PBEsol on HSE06 geometries run on baddeleyite (ZrO₂), defect pair of oxygen-site chlorine and an oxygen vacancy, q = 0, S = 1/2, 3-fold and 3-fold coordinated O sites with mean Zr–O distances of 2.09 and 2.09 Å, approximate C1 symmetry finished: net spin on all the Cl atoms = 0.03 electrons, net spin on all the O atoms = 0.27 electrons, net spin on all the Zr atoms = 0.69 electrons